Calculated properties

[SevenNet-l3i5 (machine-learned potential)] LaRu2FeO6 (space group R3), -2.4% biaxial strain in the (0001) plane: ΔE vs. the undeformed cell = 7.494 meV per atom, average of the two in-plane principal stresses (tension taken as positive) = -4.181 GPa
[DFT-HSE06] InRu2Ta (space group Fm-3m), +4.5% [110]/[001] shear strain: ΔE vs. the undeformed cell = 14.49 meV per atom, σ_shear = 6.534 GPa
[PET-MAD-S 1.6+D3(BJ) (machine-learned potential)] Hg3PbSSe3 (space group P3m1), biaxially strained by -4.5% in the (0001) plane, cell otherwise fixed: ΔE vs. the undeformed cell = 37.60 meV per atom, average of the two in-plane principal stresses (tension taken as positive) = -4.771 GPa
[DFT-r2SCAN] Ba2GeSnZn2 (space group P-6m2), -1.5% uniaxial deformation along [0001] (remark: doubtful): ΔE vs. the undeformed cell = 1.126 meV per atom
[PET-MAD-S 1.6 (machine-learned potential)] Ag2Au4Y (space group I4/mmm), (001)-plane biaxial strain: +2%: ΔE vs. the undeformed cell = 8.101 meV per atom, average of the two in-plane principal stresses (tension taken as positive) = 3.392 GPa
[rev-vdW-DF2] MnTe4Ti (space group P-3m1), (0001)-plane biaxial strain: +3%: ΔE vs. the undeformed cell = 9.192 meV per atom, average of the two in-plane principal stresses (tension taken as positive) = 2.070 GPa
[PET-OMat-S (machine-learned potential)] Bi2FeO6Ti (space group R-3), (0001)-plane biaxial strain: +1.5%: ΔE vs. the undeformed cell = 4.247 meV per atom, average of the two in-plane principal stresses (tension taken as positive) = 3.408 GPa
[EAM (force field)] Zr2PdCu (space group P4/mmm), +2% uniaxial strain along [110], other dimensions held (remark: doubtful: it relaxed to a cell whose proportions differ from the given one's by over 8%): ΔE vs. the undeformed cell = 4.142 meV per atom, stress along the uniaxial loading direction (positive for tension) = 3.611 GPa
[DFT-PBEsol] CCePRu2 (space group Cmcm), (001)-plane biaxial strain: +0.75%: ΔE vs. the undeformed cell = 1.720 meV per atom, average of the two in-plane principal stresses (tension taken as positive) = 2.595 GPa
[DFT-PBEsol] Fe9Hf2Sc (space group R-3m), (0001)-plane biaxial strain: +4.5% (remark: doubtful): ΔE vs. the undeformed cell = 41.46 meV per atom
[PET-OMat-S (machine-learned potential)] CoCrMn2 (space group Fm-3m), (110)-plane biaxial strain: +2.4%: ΔE vs. the undeformed cell = 12.70 meV per atom, average of the two in-plane principal stresses (tension taken as positive) = 7.020 GPa
[DFT-HSE06] B2 AlIr, [001] axis strained by +1.5%, remaining dimensions unchanged: ΔE vs. the undeformed cell = 2.113 meV per atom, stress along the uniaxial loading direction (positive for tension) = 1.871 GPa